Relaxed structures from a DFT study of the reaction O3* → O2* + O* on Rh(111) precovered with 1.3 hfac per nm²

They can include metastable forms and reference structures, such as a clean host or a free molecule. Learned potentials proposed many of the starting structures, and made any amorphous part.

A slab (C10F12H2O4Rh100), relaxed in rev-vdW-DF2 with the first 50 atoms held:
128
Lattice="13.4753 0 0 -6.7377 11.67 0 0 0 25" pbc="T T F"
Rh 0 1.556 6
Rh 2.695 1.556 6
Rh 5.39 1.556 6
Rh 8.085 1.556 6
Rh 10.78 1.556 6
Rh -1.347 3.89 6
Rh 1.348 3.89 6
Rh 4.043 3.89 6
Rh 6.738 3.89 6
Rh 9.433 3.89 6
Rh -2.695 6.224 6
Rh 0 6.224 6
Rh 2.695 6.224 6
Rh 5.39 6.224 6
Rh 8.085 6.224 6
Rh -4.043 8.558 6
Rh -1.347 8.558 6
Rh 1.348 8.558 6
Rh 4.043 8.558 6
Rh 6.738 8.558 6
Rh -5.39 10.892 6
Rh -2.695 10.892 6
Rh 0 10.892 6
Rh 2.695 10.892 6
Rh 5.39 10.892 6
Rh 1.348 0.778 8.2
Rh 4.043 0.778 8.2
Rh 6.738 0.778 8.2
Rh 9.433 0.778 8.2
Rh 12.128 0.778 8.2
Rh 0 3.112 8.2
Rh 2.695 3.112 8.2
Rh 5.39 3.112 8.2
Rh 8.085 3.112 8.2
Rh 10.78 3.112 8.2
Rh -1.347 5.446 8.2
Rh 1.348 5.446 8.2
Rh 4.043 5.446 8.2
Rh 6.738 5.446 8.2
Rh 9.433 5.446 8.2
Rh -2.695 7.78 8.2
Rh 0 7.78 8.2
Rh 2.695 7.78 8.2
Rh 5.39 7.78 8.2
Rh 8.085 7.78 8.2
Rh -4.043 10.114 8.2
Rh -1.347 10.114 8.2
Rh 1.348 10.114 8.2
Rh 4.043 10.114 8.2
Rh 6.738 10.114 8.2
Rh 4.043 2.329 10.348
Rh 6.747 6.996 10.35
Rh 5.383 0.014 10.41
Rh 8.083 0.032 10.394
Rh 1.346 2.326 10.352
Rh 6.746 2.337 10.358
Rh 9.425 2.338 10.373
Rh 12.122 2.326 10.356
Rh 2.721 4.649 10.396
Rh -0.002 4.665 10.35
Rh 5.399 4.667 10.351
Rh 8.104 4.686 10.409
Rh 10.763 4.66 10.385
Rh -4.039 7.007 10.355
Rh -1.352 7.004 10.353
Rh 1.351 6.999 10.355
Rh 4.045 6.996 10.357
Rh -5.383 9.339 10.363
Rh 2.693 9.344 10.352
Rh 5.412 9.325 10.385
Rh -2.692 9.362 10.37
Rh 0 9.351 10.356
Rh -6.714 11.653 10.393
Rh -4.047 11.663 10.372
Rh 4.048 11.666 10.36
Rh 5.33 1.53 12.534
Rh 10.795 1.534 12.513
Rh -0.021 1.562 12.523
Rh 2.637 1.565 12.508
Rh -1.332 3.888 12.521
Rh 1.323 3.893 12.519
Rh 6.723 3.926 12.548
Rh -2.666 6.223 12.519
Rh 0.002 6.225 12.52
Rh 2.681 6.217 12.525
Rh 5.335 6.219 12.511
Rh -4.006 8.536 12.547
Rh -1.333 8.543 12.522
Rh 1.345 8.549 12.528
Rh 4.005 8.56 12.524
Rh 0.009 10.879 12.527
Rh 2.687 10.874 12.528
Rh 5.376 10.877 12.521
Rh 4.032 3.863 12.599
Rh 9.432 3.906 12.586
Rh 8.064 6.254 12.588
Rh 6.661 8.519 12.551
Rh -2.694 10.871 12.585
Rh 8.072 1.56 12.751
Rh -5.404 10.866 12.755
O 4.999 2.773 14.239
O 7.598 7.619 14.245
C 6.279 3.279 14.469
C -4.794 8.472 14.464
O 9.335 3.47 14.564
O -3.116 11.048 14.565
C 7.262 2.163 14.671
C -5.269 9.877 14.676
C 8.685 2.334 14.756
C -4.423 11.032 14.763
H 6.843 1.277 15.165
H 7.231 9.95 15.175
F 10.762 1.267 15.303
F 2.378 1.699 15.285
F 5.29 5.293 15.329
F -3.599 6.581 15.334
C 6.212 4.326 15.595
C -3.895 7.885 15.568
F 8.936 0.115 15.679
C 1.842 0.511 15.669
F 0.495 0.654 15.689
C 9.455 1.366 15.669
F -2.732 8.552 15.704
F 7.388 4.93 15.823
F 5.826 3.724 16.75
F -4.54 7.939 16.761
F 2.248 0.281 16.936
F 9.432 1.829 16.937
